Within r2SCAN+rVV10, tetragonal MoSi$_2$(001)/cubic PbS(100) (remark: this method failed a lab check: work of separation) is found to have an ideal work of separation (W$_{sep}$) of 1.09 J/m^2. Within r2SCAN+rVV10, trigonal Se(10$\bar{1}$0)/hexagonal WSe$_2$(0001) is found to have an ideal work of separation (W$_{sep}$) of 0.26 J/m^2, a d$_{min}$ (film–substrate) of 3.34 Å and an interface dipole of 0.00 eV. Within r2SCAN+rVV10, SiO$_2$(100) [I$\bar{4}$2d]/cubic In$_2$O$_3$(110) is found to have an ideal work of separation (W$_{sep}$) of 1.21 J/m^2, a d$_{min}$ (film–substrate) of 1.60 Å and an interface dipole of 1.80 eV. Within r2SCAN+rVV10, hexagonal TaB$_2$(10$\bar{1}$2)/tetragonal ZnF$_2$(100) (remark: this method failed a lab check: work of separation) is found to have an ideal work of separation (W$_{sep}$) of 1.59 J/m^2. Within r2SCAN with HSE06 band edges, a film of TaN on ZnTe(001) (remark: this method failed a lab check: a barrier's change between two contacts on one III–V crystal; this method failed a lab check: a barrier's change between two nitrides or other such compounds on Si or Ge) is found to have an n-type barrier height of 1.37 eV and a p-type barrier height of 0.59 eV. the Pt(110)/ML WSi$_2$N$_4$ junction was studied in r2SCAN+rVV10, where its unrelaxed work of adhesion equals 0.753 J/m^2, its vertical distance between the monolayer and the surface equals 2.382 Å, its work function Φ of the contact equals 5.351 eV and its ΔE$_{vac}$ on adding the sheet equals -1.447 eV. Within r2SCAN+rVV10 with HSE06 band edges, Fm-3m Au(100) on I-42m Cu2CdSnS4(001) (remark: this method failed a lab check: a barrier's change between two metals on one substrate) is found to have an n-type barrier height of 0.22 eV and a p-type barrier height of 0.85 eV. Within r2SCAN+rVV10, the Rh(111)/ML PdS$_2$ junction (remark: the sheet didn't stay whole) is found to have an unrelaxed work of adhesion of 2.163 J/m^2, a vertical distance between the monolayer and the surface of 2.003 Å, a work function Φ of the contact of 5.222 eV and a ΔE$_{vac}$ on adding the sheet of -0.112 eV. orthorhombic Na$_2$S$_5$(110)/rhombohedral MoS$_2$(0001) was studied in r2SCAN+rVV10, where its ideal work of separation (W$_{sep}$) equals 0.22 J/m^2, its d$_{min}$ (film–substrate) equals 2.90 Å and its interface dipole equals -0.49 eV. Sb replacing Si at the interface between C49-TiSi$_2$(010) and Si(001) (sheet concentration of 1.69×10¹⁴ atoms/cm²) was studied in r2SCAN (remark: the contact is strongly strained; the reference site may not be converged; a lone dopant may differ; an idealized interface; this method failed its lab check), where its impurity energy at the interface relative to the Si interior equals -1.11 eV, its ΔE$_{seg}$ from C49-TiSi$_2$ equals -2.02 eV and its dopant partition energy in C49-TiSi$_2$ relative to the interior of silicon equals 0.91 eV. orthorhombic Zn$_2$SnO$_4$(101) [spinel (111)] on top of rhombohedral MoS$_2$(0001) was studied in r2SCAN+rVV10 with HSE06 band edges, where its valence band offset (Zn$_2$SnO$_4$ relative to MoS$_2$) equals -0.17 eV and its conduction band offset (Zn$_2$SnO$_4$ relative to MoS$_2$) equals 1.23 eV. IrGe on ZnS(110) was studied in r2SCAN with HSE06 band edges (remark: this method failed a lab check: a barrier's change between two contacts on one III–V crystal; this method failed a lab check: a barrier's change between two nitrides or other such compounds on Si or Ge), where its n-type barrier height equals 1.73 eV and its p-type barrier height equals 1.62 eV. Within r2SCAN+rVV10, P4/mmm BaNb4O6(001) on P63/mmc WSe2(0001) (remark: this method failed a lab check: work of separation) is found to have an ideal work of separation (W$_{sep}$) of 0.74 J/m^2. the δ-Ni$_2$Si(001)/cubic LaN(100) interface was studied in r2SCAN+rVV10 with HSE06 band edges (remark: this method failed a lab check: a barrier's change between two metals on one substrate), where its n-type barrier height equals -0.37 eV and its p-type barrier height equals 1.01 eV. Tl3Pt on amorphous Al2O3 was studied in r2SCAN with HSE06 band edges (remark: a learned potential made the glass; doubtful), where its p-type barrier height equals 4.513 eV. Within r2SCAN+rVV10 with HSE06 band edges, TiAl(101) on a C(111) (diamond structure) substrate is found to have an n-type barrier height of 4.01 eV.